Calculated properties

When the (001) face of ordered Sn0.5Ge0.5O2 (space group P2_1/c) (7.6 Å film) is calculated with HSE06@PBE, the EA is 6.0 eV.
We ran PBE+D3(BJ) on a freestanding sheet of 1T-hafnium(IV) selenide (3 layers) and found that its EA is 5.1 eV.
We ran LDA on the (11-20) surface of GaAlN2 (space group P3m1) (7.8 Å film) and found that its EA is 3.7 eV.
We ran revTPSS on the (100) face of aluminum orthotantalate (space group C2/m) (11.6 Å film) and found that its EA is 3.6 eV.